monoclinic RbLiCdO2 (space group C2/m, No. 12) / LDA (remark: doubtful: it includes the strain energy of another functional's geometry) / ΔEf -1.58 eV atom⁻¹
Ba2OsO6 (space group P-3m1) / MS0 / ΔEf -2.02 eV atom⁻¹
triclinic MnSnF6 (space group P-1, No. 2) / vdW-DF2 (remark: doubtful: it includes the strain energy of another functional's geometry) / ΔEf -2.61 eV atom⁻¹
orthorhombic MgLi2SiSe4 (space group Pmn21, No. 31) / PBEsol / ΔEf -0.96 eV atom⁻¹
rhombohedral Y2PdZnO6 (space group R-3, No. 148) / r2SCAN / ΔEf -2.38 eV atom⁻¹
HfMoGe4 (space group C2/m) / r2SCAN / ΔEf -0.18 eV atom⁻¹
rhombohedral Mo4Rh (space group R-3m, No. 166) / HSE06 (remark: doubtful: it includes the strain energy of another functional's geometry) / ΔEf 0.12 eV atom⁻¹
monoclinic Ca3La3Al2GaSi3 (space group C2, No. 5) / PET-OMat-S (machine-learned potential) / ΔEf -0.55 eV atom⁻¹
orthorhombic Cu2PtAl3 (space group Cmmm, No. 65) / HSE06 / ΔEf -0.52 eV atom⁻¹
monoclinic V4CN (space group C2/m, No. 12) / PET-OMat-S (machine-learned potential) / ΔEf -0.75 eV atom⁻¹
tetragonal MgAg2PbSe4 (space group I-42m, No. 121) / HSE06 / ΔEf -0.49 eV atom⁻¹
monoclinic Sr6Te2S3Se (space group C2, No. 5) / r2SCAN / ΔEf -2.28 eV atom⁻¹
tetragonal Li2HgSiTe4 (space group I-42m, No. 121) / HSE06 / ΔEf -0.56 eV atom⁻¹
NiAs-type NiS / PET-OMat-S (machine-learned potential) / ΔEf -0.28 eV atom⁻¹; vs lab value: formation enthalpy = -92.8 kJ/mol (NiAs type, 298 K)
tetragonal FeInAl2 (space group I4/mmm, No. 139) / RPA@PBEsol (remark: doubtful: it includes the strain energy of another functional's geometry) / ΔEf 0.13 eV atom⁻¹
TaFePtPd (space group I-4m2) / PBEsol / ΔEf -0.37 eV atom⁻¹
trigonal Ta2Ti2CN (space group P3m1, No. 156) / r2SCAN / ΔEf -1.00 eV atom⁻¹
hexagonal RuRh (space group P-6m2, No. 187) / r2SCAN / ΔEf 0.03 eV atom⁻¹
tetragonal Pd2NiRu5 (space group I4/mmm, No. 139) / r²SCAN+rVV10 / ΔEf 0.23 eV atom⁻¹
rhombohedral InNbO3 (space group R3m, No. 160) / WC / ΔEf -2.06 eV atom⁻¹
CdHg2S3 (space group Cmc21) / PBEsol / ΔEf -0.34 eV atom⁻¹
Sc2AuAl3 (space group R-3m) / rSCAN (remark: doubtful: it includes the strain energy of another functional's geometry) / ΔEf -0.67 eV atom⁻¹
La4In2O (space group I4/mmm) / r2SCAN / ΔEf -1.25 eV atom⁻¹
tetragonal Ag2CuAl (space group P4mm, No. 99) / HSE06 (remark: doubtful: it includes the strain energy of another functional's geometry) / ΔEf -0.07 eV atom⁻¹